[DFT-HSE06] Zn/Mo co-substituted wurtzite GaN with cation-site fractions of 37.5% Zn and 12.5% Mo, fully relaxed Ga24Zn18Mo6N48 supercell, one special quasi-random structure (remark: not checked against measurements; only r2SCAN+rVV10 found the lowest electronic state): electromechanical coupling kt² = 0.7 %
[DFT-r2SCAN] Sc-substituted wurtzite Zn0.67Mg0.33O (cation-site fraction 8.33%) with compensating cation vacancies (cation-site fraction 4.17%), fully relaxed Zn26Mg16Sc4O48 supercell, one special quasi-random structure (remark: not checked against measurements; functionals disagree widely): electromechanical coupling kt² = 26.7 %